Relaxed structures from a DFT study of atomic H adsorbed on Al-terminated γ-TiAl(110) precovered with 4.4 N(CH3)2 per nm²

They can include metastable forms and reference structures, such as a clean host or a free molecule. Learned potentials proposed many of the starting structures, and made any amorphous part.

A slab (Al48C12H37N6Ti36), relaxed in rev-vdW-DF2 with the first 48 atoms held:
139
Lattice="12.1905 0 0 -4.0635 11.2331 0 0 0 25" pbc="T T F"
Al 0 1.404 6
Al 4.064 1.404 6
Al 8.127 1.404 6
Al 0 4.212 6
Al 4.064 4.212 6
Al 8.127 4.212 6
Al 0 7.021 6
Al 4.064 7.021 6
Al 8.127 7.021 6
Al 0 9.829 6
Al 4.064 9.829 6
Al 8.127 9.829 6
Ti 2.032 0 7.404
Ti 6.095 0 7.404
Ti 10.159 0 7.404
Ti 2.032 2.808 7.404
Ti 6.095 2.808 7.404
Ti 10.159 2.808 7.404
Ti -2.032 5.617 7.404
Ti 2.032 5.617 7.404
Ti 6.095 5.617 7.404
Ti -2.032 8.425 7.404
Ti 2.032 8.425 7.404
Ti 6.095 8.425 7.404
Al 0 1.404 8.808
Al 4.064 1.404 8.808
Al 8.127 1.404 8.808
Al 0 4.212 8.808
Al 4.064 4.212 8.808
Al 8.127 4.212 8.808
Al 0 7.021 8.808
Al 4.064 7.021 8.808
Al 8.127 7.021 8.808
Al 0 9.829 8.808
Al 4.064 9.829 8.808
Al 8.127 9.829 8.808
Ti 2.032 0 10.212
Ti 6.095 0 10.212
Ti 10.159 0 10.212
Ti 2.032 2.808 10.212
Ti 6.095 2.808 10.212
Ti 10.159 2.808 10.212
Ti -2.032 5.617 10.212
Ti 2.032 5.617 10.212
Ti 6.095 5.617 10.212
Ti -2.032 8.425 10.212
Ti 2.032 8.425 10.212
Ti 6.095 8.425 10.212
Al 0.006 1.429 11.595
Al 4.04 1.383 11.622
Al 8.146 1.401 11.648
Al 0.027 4.234 11.634
Al 4.068 4.225 11.619
Al 8.098 4.179 11.632
Al -0.027 7 11.634
Al 8.126 6.992 11.592
Al 4.092 7.07 11.639
Al -0.033 9.835 11.631
Al 8.139 9.831 11.579
Al 4.085 9.813 11.658
Ti 5.988 2.791 12.988
Ti 10.239 2.816 12.972
Ti 10.069 5.567 12.954
Ti 2.146 5.651 12.999
Ti -2.073 8.414 13.034
Ti 1.884 8.417 12.981
Ti 6.274 8.455 12.995
Ti -2.144 11.23 12.959
Ti 2.072 11.231 12.963
Ti 2.068 2.835 13.068
Ti 6.081 5.623 13.074
Ti 6.166 11.195 13.079
Al 0.042 1.449 14.316
Al 8.156 6.963 14.321
H 6.361 9.806 14.348
Al 4.04 1.368 14.422
Al 8.123 1.368 14.429
Al -0.03 7.029 14.44
Al 4.097 7.089 14.396
Al -0.091 9.825 14.446
Al 3.96 9.854 14.417
Al 0.03 4.235 14.453
Al 8.094 4.167 14.459
Al 4.081 4.231 14.687
Al 8.32 9.814 14.726
N 4.007 0.006 15.914
N 8.223 2.738 15.914
N -0.109 5.651 15.916
N 4.099 8.471 15.873
H 10.343 2.753 16.108
H 9.965 5.611 16.136
H 6.208 8.407 16.115
H 1.923 0.248 16.196
H 2.006 8.45 16.241
H 2.039 11.137 16.243
H 6.135 2.788 16.338
H 1.987 5.615 16.312
N 4.103 4.26 16.546
N 8.176 9.8 16.58
C 9.448 2.622 16.732
H 5.522 5.803 16.707
C 5.309 8.593 16.709
H 11.602 0.564 16.771
H 2.683 2.731 16.787
C -1.324 5.737 16.752
H 8.786 7.795 16.785
C 2.952 8.454 16.8
C -1.253 11.214 16.777
C 1.103 11.165 16.819
C 7.095 2.731 16.867
C 1.032 5.648 16.854
H 5.376 9.608 17.136
H 9.497 1.626 17.211
H -1.402 10.207 17.203
C 4.856 5.197 17.342
H -1.373 6.719 17.256
C 3.385 3.333 17.384
H 2.999 7.561 17.443
C 8.526 8.67 17.405
H 1.031 10.26 17.446
C 7.795 10.925 17.397
H 5.181 0.803 17.494
H 7.127 1.818 17.487
H 9.444 3.383 17.53
H 7.178 3.597 17.546
H 0.968 4.764 17.511
H -1.304 4.956 17.531
H 1 6.545 17.497
H 5.272 7.874 17.543
H 2.987 9.34 17.456
H 2.926 0.691 17.612
H 4.072 2.644 17.926
H 4.191 5.88 17.917
H 6.908 10.708 18.032
H 0.477 0.003 18.095
H 5.486 4.686 18.099
H 7.694 8.369 18.079
H -2.79 8.874 18.066
H 2.799 3.854 18.17

A slab (Al48C12H37N6Ti36), relaxed in rev-vdW-DF2 with the first 48 atoms held:
139
Lattice="12.1905 0 0 -4.0635 11.2331 0 0 0 25" pbc="T T F"
Al 0 1.404 6
Al 4.064 1.404 6
Al 8.127 1.404 6
Al 0 4.212 6
Al 4.064 4.212 6
Al 8.127 4.212 6
Al 0 7.021 6
Al 4.064 7.021 6
Al 8.127 7.021 6
Al 0 9.829 6
Al 4.064 9.829 6
Al 8.127 9.829 6
Ti 2.032 0 7.404
Ti 6.095 0 7.404
Ti 10.159 0 7.404
Ti 2.032 2.808 7.404
Ti 6.095 2.808 7.404
Ti 10.159 2.808 7.404
Ti -2.032 5.617 7.404
Ti 2.032 5.617 7.404
Ti 6.095 5.617 7.404
Ti -2.032 8.425 7.404
Ti 2.032 8.425 7.404
Ti 6.095 8.425 7.404
Al 0 1.404 8.808
Al 4.064 1.404 8.808
Al 8.127 1.404 8.808
Al 0 4.212 8.808
Al 4.064 4.212 8.808
Al 8.127 4.212 8.808
Al 0 7.021 8.808
Al 4.064 7.021 8.808
Al 8.127 7.021 8.808
Al 0 9.829 8.808
Al 4.064 9.829 8.808
Al 8.127 9.829 8.808
Ti 2.032 0 10.212
Ti 6.095 0 10.212
Ti 10.159 0 10.212
Ti 2.032 2.808 10.212
Ti 6.095 2.808 10.212
Ti 10.159 2.808 10.212
Ti -2.032 5.617 10.212
Ti 2.032 5.617 10.212
Ti 6.095 5.617 10.212
Ti -2.032 8.425 10.212
Ti 2.032 8.425 10.212
Ti 6.095 8.425 10.212
Al -0.018 1.397 11.636
Al 8.127 1.369 11.586
Al 4.082 1.453 11.639
Al -0.036 4.215 11.624
Al 8.138 4.215 11.577
Al -0.021 6.99 11.628
Al 8.137 7.056 11.588
Al 0.001 9.838 11.627
Al 4.031 9.795 11.633
Al 8.159 9.857 11.633
Al 4.085 4.201 11.662
Al 4.073 7.016 11.652
Ti 2.137 0.052 13.007
Ti 1.893 2.838 13.016
Ti 6.27 2.82 12.97
Ti 10.122 2.799 13.038
Ti 2.082 5.583 13.008
Ti 6.176 5.62 13.04
Ti 10.041 5.618 12.955
Ti 1.92 8.386 13
Ti 6.174 8.441 12.957
Ti 6.014 11.201 12.952
Ti -1.995 8.45 13.07
Ti 2.008 11.232 13.071
Al 8.137 1.345 14.31
H 1.684 4.233 14.332
Al 8.148 7.077 14.303
Al -0.05 1.407 14.446
Al 4.097 1.474 14.406
Al 4.243 4.245 14.433
Al -0.044 6.976 14.433
Al 4.071 6.987 14.432
Al -0.227 4.2 14.498
Al 4.03 9.784 14.452
Al 8.158 9.862 14.454
Al 8.156 4.216 14.704
Al 0.007 9.843 14.688
N 12.07 0.037 15.929
N 4.109 2.847 15.887
N -0.085 5.609 15.938
N 4.167 8.36 15.913
H 9.953 -0.001 16.141
H 6.286 8.382 16.118
H 6.205 2.708 16.176
H 2.007 2.875 16.209
H 10.019 5.843 16.217
H 1.975 0.005 16.327
H 2.014 5.525 16.259
H 2.075 8.402 16.324
N 0.027 9.866 16.547
N 8.143 4.2 16.566
H 5.526 0.159 16.715
C 5.389 8.25 16.738
C 10.853 0.126 16.76
H 8.748 2.192 16.751
C 2.942 2.879 16.784
C 5.301 2.914 16.757
C 1.08 5.544 16.837
C -1.28 5.603 16.805
H 7.524 6.2 16.777
H -1.406 8.348 16.784
C 1.02 0.045 16.868
C 3.032 8.35 16.86
H 5.393 3.921 17.2
H 5.436 7.256 17.22
H 10.802 1.11 17.26
H -1.421 4.609 17.262
C 0.779 10.799 17.345
C 8.499 3.064 17.379
H 2.982 3.779 17.42
C 7.769 5.319 17.394
C -0.701 8.947 17.383
H 0.989 0.951 17.499
H 2.954 2.002 17.45
H 1.018 4.644 17.471
H 1.092 6.421 17.504
H 3.063 7.438 17.481
H 5.379 9.013 17.534
H 3.107 9.218 17.537
H -3.109 10.403 17.537
H 6.806 10.582 17.543
H 5.217 2.188 17.58
H -1.166 6.338 17.617
H 4.178 0.262 17.904
H -0.021 8.255 17.93
H 9.385 3.261 18.025
H 6.877 5.103 18.023
H 7.677 2.764 18.065
H 8.579 5.612 18.098
H 1.393 10.287 18.115
H -1.288 9.473 18.165

A slab (Al48C12H37N6Ti36), relaxed in rev-vdW-DF2 with the first 48 atoms held:
139
Lattice="12.1905 0 0 -4.0635 11.2331 0 0 0 25" pbc="T T F"
Al 0 1.404 6
Al 4.064 1.404 6
Al 8.127 1.404 6
Al 0 4.212 6
Al 4.064 4.212 6
Al 8.127 4.212 6
Al 0 7.021 6
Al 4.064 7.021 6
Al 8.127 7.021 6
Al 0 9.829 6
Al 4.064 9.829 6
Al 8.127 9.829 6
Ti 2.032 0 7.404
Ti 6.095 0 7.404
Ti 10.159 0 7.404
Ti 2.032 2.808 7.404
Ti 6.095 2.808 7.404
Ti 10.159 2.808 7.404
Ti -2.032 5.617 7.404
Ti 2.032 5.617 7.404
Ti 6.095 5.617 7.404
Ti -2.032 8.425 7.404
Ti 2.032 8.425 7.404
Ti 6.095 8.425 7.404
Al 0 1.404 8.808
Al 4.064 1.404 8.808
Al 8.127 1.404 8.808
Al 0 4.212 8.808
Al 4.064 4.212 8.808
Al 8.127 4.212 8.808
Al 0 7.021 8.808
Al 4.064 7.021 8.808
Al 8.127 7.021 8.808
Al 0 9.829 8.808
Al 4.064 9.829 8.808
Al 8.127 9.829 8.808
Ti 2.032 0 10.212
Ti 6.095 0 10.212
Ti 10.159 0 10.212
Ti 2.032 2.808 10.212
Ti 6.095 2.808 10.212
Ti 10.159 2.808 10.212
Ti -2.032 5.617 10.212
Ti 2.032 5.617 10.212
Ti 6.095 5.617 10.212
Ti -2.032 8.425 10.212
Ti 2.032 8.425 10.212
Ti 6.095 8.425 10.212
Al 0.005 1.405 11.62
Al 4.034 1.359 11.632
Al 8.15 1.451 11.629
Al 0.025 4.234 11.615
Al 4.057 4.191 11.605
Al 8.107 4.197 11.648
Al 0.023 7.02 11.644
Al 4.062 7.016 11.573
Al 8.107 7.03 11.638
Al 8.101 9.817 11.631
Al 4.068 9.853 11.601
Al 0.019 9.838 11.654
Ti 6 8.447 12.939
Ti 6.24 0.026 13.003
Ti 5.944 2.765 12.991
Ti 10.29 2.851 12.985
Ti 2.122 5.596 12.961
Ti 6.062 5.6 13.027
Ti 10.088 5.619 12.976
Ti -1.972 8.432 12.986
Ti 2.074 8.43 13.045
Ti -2.15 11.202 13.002
Ti 10.137 0.035 13.064
Ti 2.048 2.811 13.085
Al 4.078 7.014 14.25
H 1.882 4.253 14.34
Al 4.052 1.349 14.442
Al -0.01 1.406 14.392
Al 8.165 1.471 14.428
Al 8.071 4.234 14.436
Al 0.013 7.041 14.422
Al 8.112 7.001 14.416
Al 0.047 9.809 14.441
Al -0.073 4.254 14.493
Al 8.015 9.798 14.475
Al 4.276 4.219 14.69
Al 4.079 9.833 14.665
N 8.164 2.848 15.916
N 0.073 5.676 15.926
N 8.029 8.342 15.915
N -0.035 11.2 15.922
H 6.133 0.005 16.242
H 6.065 2.714 16.233
H 10.265 3.013 16.197
H 2.189 5.702 16.166
H 5.925 8.206 16.175
H -2.14 11.063 16.19
H -2.015 5.703 16.306
H -2.072 8.421 16.274
N 4.052 4.271 16.527
N 4.108 9.79 16.522
H 2.847 2.561 16.645
H 9.422 0.229 16.694
H 2.978 8.035 16.724
C 6.986 2.856 16.809
C 9.344 2.97 16.794
C 1.279 5.779 16.768
H 5.097 6.07 16.783
C 6.841 8.177 16.773
C -3.014 8.368 16.837
C -1.222 11.096 16.793
C 1.14 11.156 16.817
C -1.066 5.734 16.858
C 3.424 3.232 17.3
H 6.922 3.822 17.34
H 1.276 6.743 17.309
H 6.902 7.216 17.316
C 3.52 8.765 17.345
C 4.749 10.797 17.326
H 9.258 3.886 17.402
C 4.586 5.302 17.38
H -1.015 6.664 17.449
H -1.152 10.18 17.401
H 1.153 10.198 17.365
H 2.783 0.714 17.49
H 9.409 2.119 17.49
H 1.282 4.973 17.52
H 9.174 7.462 17.465
H 6.799 8.985 17.521
H -3.092 9.237 17.512
H 5.152 0.736 17.56
H 7.074 2.058 17.564
H -1.021 4.889 17.567
H 8.079 0.181 17.892
H 4.162 2.625 17.873
H 4.285 8.219 17.938
H 3.791 5.8 17.977
H 2.719 3.64 18.054
H 5.319 4.905 18.116
H 2.799 9.179 18.083
H 5.425 10.357 18.089

A slab (Al48C12H36N6Ti36), relaxed in rev-vdW-DF2 with the first 48 atoms held:
138
Lattice="12.1905 0 0 -4.0635 11.2331 0 0 0 25" pbc="T T F"
Al 0 1.404 6
Al 4.064 1.404 6
Al 8.127 1.404 6
Al 0 4.212 6
Al 4.064 4.212 6
Al 8.127 4.212 6
Al 0 7.021 6
Al 4.064 7.021 6
Al 8.127 7.021 6
Al 0 9.829 6
Al 4.064 9.829 6
Al 8.127 9.829 6
Ti 2.032 0 7.404
Ti 6.095 0 7.404
Ti 10.159 0 7.404
Ti 2.032 2.808 7.404
Ti 6.095 2.808 7.404
Ti 10.159 2.808 7.404
Ti -2.032 5.617 7.404
Ti 2.032 5.617 7.404
Ti 6.095 5.617 7.404
Ti -2.032 8.425 7.404
Ti 2.032 8.425 7.404
Ti 6.095 8.425 7.404
Al 0 1.404 8.808
Al 4.064 1.404 8.808
Al 8.127 1.404 8.808
Al 0 4.212 8.808
Al 4.064 4.212 8.808
Al 8.127 4.212 8.808
Al 0 7.021 8.808
Al 4.064 7.021 8.808
Al 8.127 7.021 8.808
Al 0 9.829 8.808
Al 4.064 9.829 8.808
Al 8.127 9.829 8.808
Ti 2.032 0 10.212
Ti 6.095 0 10.212
Ti 10.159 0 10.212
Ti 2.032 2.808 10.212
Ti 6.095 2.808 10.212
Ti 10.159 2.808 10.212
Ti -2.032 5.617 10.212
Ti 2.032 5.617 10.212
Ti 6.095 5.617 10.212
Ti -2.032 8.425 10.212
Ti 2.032 8.425 10.212
Ti 6.095 8.425 10.212
Al 0.007 1.432 11.594
Al 4.04 1.368 11.628
Al 8.144 1.413 11.643
Al 0.031 4.241 11.633
Al 4.063 4.212 11.615
Al 8.096 4.184 11.634
Al -0.017 7.013 11.643
Al 8.12 6.993 11.594
Al 4.087 7.056 11.628
Al -0.022 9.834 11.646
Al 4.086 9.824 11.646
Al 8.127 9.829 11.591
Ti 6.18 0.004 12.982
Ti 10.201 0.01 13.048
Ti 5.975 2.784 12.995
Ti 10.245 2.835 12.96
Ti 2.151 5.641 12.995
Ti 10.073 5.59 12.96
Ti -2.074 8.415 13.049
Ti 1.948 8.421 12.981
Ti 6.217 8.436 12.971
Ti -2.154 11.221 12.971
Ti 2.064 2.819 13.07
Ti 6.062 5.605 13.071
Al 0.009 1.456 14.309
Al 8.118 6.969 14.309
Al 4.04 1.359 14.426
Al 8.13 1.386 14.438
Al -0.003 7.039 14.437
Al 4.085 7.065 14.426
Al -0.06 9.816 14.438
Al 4.127 9.842 14.439
Al 0.036 4.244 14.454
Al 8.092 4.181 14.453
Al 4.062 4.212 14.694
Al 8.126 9.829 14.701
N 8.229 2.761 15.914
N -0.102 5.665 15.914
N 4.106 8.431 15.906
N -0.04 11.225 15.907
H 10.349 2.774 16.11
H 9.969 5.648 16.109
H 1.925 0.126 16.165
H 6.203 8.283 16.162
H 2.011 8.492 16.247
H 2.056 11.173 16.246
H 6.139 2.819 16.333
H 1.988 5.612 16.334
N 4.059 4.209 16.553
N 8.125 9.831 16.563
C 9.453 2.654 16.735
C -1.327 5.772 16.734
H 11.575 0.601 16.759
H 2.631 2.68 16.752
H 5.486 5.738 16.76
H 8.739 7.827 16.763
C 2.95 8.474 16.819
C 5.311 8.5 16.756
C -1.243 11.149 16.757
C 1.117 11.188 16.818
C 7.099 2.772 16.865
C 1.028 5.661 16.865
H 9.497 1.666 17.229
H -1.373 6.761 17.225
H 5.418 9.511 17.187
H -1.343 10.139 17.19
C 3.321 3.278 17.368
C 4.794 5.139 17.373
C 8.488 8.703 17.385
C 7.763 10.96 17.383
H 5.173 0.835 17.48
H 7.127 1.871 17.502
H 9.451 3.426 17.522
H 7.181 3.651 17.526
H 0.947 4.786 17.532
H -1.323 5.001 17.523
H 0.998 6.566 17.497
H 2.955 7.595 17.483
H 3.009 9.373 17.456
H 1.062 10.291 17.457
H 2.889 0.637 17.588
H 5.237 7.781 17.587
H 3.995 2.587 17.922
H 4.118 5.829 17.926
H -2.818 8.912 18.027
H 6.878 10.752 18.026
H 0.456 0.025 18.072
H 2.717 3.794 18.144
H 5.395 4.621 18.149
H 7.668 8.405 18.075
